DFT results

Compound	Space group	Case	Method	Remark	Energy of formation [eV]
MgTa2Pd9	P4/mmm, tetragonal	neutral V_{Ta} defect, 24-atom cell, from the pure elements	r2SCAN	-	2.75
MnCu3Al4	P4/mmm, tetragonal	neutral V_{Cu} defect (next to 8 Al, 5 Cu and 1 Mn), 32-atom cell, from the pure elements	r2SCAN	-	0.25
Sr3Nb2O7	I4/mmm, tetragonal	neutral V_{Nb} defect, 24-atom cell, from the pure elements	BEEF-vdW	doubtful: it includes the strain energy of another functional's geometry	4.93
Ca3CoMnO6	R-3c, rhombohedral	neutral V_{O} defect, 44-atom cell, from the pure elements	r²SCAN+rVV10	doubtful: it includes the strain energy of another functional's geometry	2.71
Mg2CdZnO4	Pm, monoclinic	neutral V_{O} defect (site 1 of 8), 64-atom cell, from the pure elements	LDA	doubtful: it includes the strain energy of another functional's geometry	3.47
NbWCrMn	F-43m, cubic	neutral V_{W} defect, 32-atom cell, from the pure elements	PBEsol	-	3.91
AuCu2	P6_3/mmc, hexagonal	neutral V_{Cu} defect (6-fold site), 36-atom cell, Cu-rich	PBEsol	-	0.47
Hf2TiMo3N6	P1, triclinic	neutral Ti_{Mo} defect (site 2 of 3), 36-atom cell, from the pure elements	SOGGA11	doubtful: it includes the strain energy of another functional's geometry	-1.89
Ca2Ir3AuGe4	P-4m2, tetragonal	neutral Au_{Ge} defect (site 2 of 3), 30-atom cell, from the pure elements	r2SCAN	-	1.35
Fe7Ni	I4/mmm, tetragonal	neutral V_{Ni} defect, 32-atom cell, Fe-rich	OFR2	doubtful: it includes the strain energy of another functional's geometry	2.56
Sc5In2AlN8	C222, orthorhombic	neutral V_{Sc} defect (site 1 of 4), 48-atom cell, from the pure elements	r2SCAN	-	9.03
La2PdAs2	P63/mmc	neutral La-on-Pd antisite, 30-atom cell, from the pure elements	MACE-MPA-0 (machine-learned potential)	-	2.18
Y8GeAs3Te3	R-3m, rhombohedral	neutral C_{i} defect, 30-atom cell, from the pure elements	r²SCAN+SOC	doubtful: it includes the strain energy of another functional's geometry	-0.52
InGa6P3As4	R3m, rhombohedral	neutral As_{P} defect (site 2 of 3), 42-atom cell, from the pure elements	SOGGA11	doubtful: it includes the strain energy of another functional's geometry	0.29
YRhZn	P31m, trigonal	neutral Rh_{Y} defect, 27-atom cell, from the pure elements	PBEsol	-	2.52
K2UO4	I4/mmm, tetragonal	neutral V_{U} defect, 35-atom cell, from the pure elements	SCAN+rVV10	doubtful: it includes the strain energy of another functional's geometry	20.68
FeNi2	P-62m, hexagonal	neutral H_{i} defect, 27-atom cell, Fe-rich	BEEF-vdW	doubtful: it includes the strain energy of another functional's geometry	0.40
Sn4GeSSe9	P1, triclinic	neutral S_{i} defect, 30-atom cell, from the pure elements	MACE-MPA-0+D3(BJ) (machine-learned potential)	-	0.99
Ga4AlAs4Sb	R3m, rhombohedral	neutral V_{As} defect (site 2 of 4), 30-atom cell, from the pure elements	PET-OMAD-S (machine-learned potential)	-	3.45
Hf3Se2	-	neutral V_{Hf} defect (10-fold site) in a sheet, 20-atom cell, Hf-rich	r²SCAN+rVV10	doubtful: it includes the strain energy of another functional's geometry	3.81
Zn7S3Te4	Imm2, orthorhombic	neutral V_{S} defect (site 1 of 2), 28-atom cell, from the pure elements	r²SCAN+D4	-	4.03
NbIrNi4	F-43m, cubic	neutral Nb_{Ir} defect, 24-atom cell, from the pure elements	MACE-MPA-0 (machine-learned potential)	-	0.27
Ta4NbMoC3	P3m1, trigonal	neutral V_{Ta} defect (site 1 of 4), 36-atom cell, from the pure elements	HSE06	doubtful: it includes the strain energy of another functional's geometry	5.70
Hf4TiS4Se6	P3m1, trigonal	neutral Se_{i} defect, 45-atom cell, from the pure elements	r²SCAN+rVV10+SOC	doubtful: it includes the strain energy of another functional's geometry	1.91